crystal & symmetry & system & functional & theoretical band gap [eV] \\
\hline
Mo3W10TaAs & P4mm, No. 99 & - & DFT-r2SCAN & 0.0 \\
KTaSe2 & P63/mmc & start: r²SCAN & GW (G0W0@r2SCAN) & 1.1 \\